Computed values

Task: estimate the PBEsol+DMFT at 600 K result for CrNbN in P4/nmm (double counting: following, bands: pbesol, kelvin: 600).
Answer: magnetic ions' share of the states at the poorer edge of the gap by DMFT, taken as 0 if there is no gap or a wide band sets it 0.00 %